DFT (PBE) gives a 2D form of WSeTe (in-plane strain: +1%, biaxial) (remark: doubtful) an ionization potential of 5.39 eV.